First-principles data

Task: estimate the DFT (PBEsol) result for IrCoGe2Si2 (R-3m, no. 166).
Answer: elastic constant C33 221.6 GPa, elastic constant C44 51.41 GPa, Drude plasma energy (mean over directions) 5.017 eV, Drude plasma energy (in the basal plane) 5.499 eV, Drude plasma energy (along c) 3.876 eV and resistivity times mean free path, ρλ (mean over directions) 12.56 10⁻¹⁶ Ω m²

Task: estimate the r2SCAN meta-GGA result for MoHfCN (P-6, no. 174).
Answer: volume 11.9 Å³ per atom

Task: estimate the r2SCAN meta-GGA result for Zn5S2Se2Te (Imm2) (remark: doubtful).
Answer: hole mass (harmonic mean over directions) 0.352 m_e

Q: What does DFT (PBEsol) give for Mn3Mo (Immm) (-0.8% biaxial strain in the (001) plane) (remark: without LO-TO splitting)?
A: The top optical phonon is 298 cm⁻¹.

Task: estimate the DFT (PBEsol) result for AlHgSbTe (R3m, no. 160).
Answer: energy of formation -0.14 eV per atom

Q: What does r2SCAN meta-GGA give for Ta2Zr2Ru (I4/mmm) (remark: doubtful: it relaxed to a cell whose proportions differ from the given one's by over 8%)?
A: The bulk modulus is 137 GPa.

Task: estimate the BEEF-vdW result for PbCs2Cl2At2 (I4/mmm, no. 139) (-1% uniaxial deformation along [110]).
Answer: energy relative to the unstrained cell 0.379 meV/atom and uniaxial stress, positive in tension -0.220 GPa

Q: What does HSE06 hybrid DFT give for AlGa4N4As (I-4m2, no. 119)?
A: The computed band gap is 0.00 eV.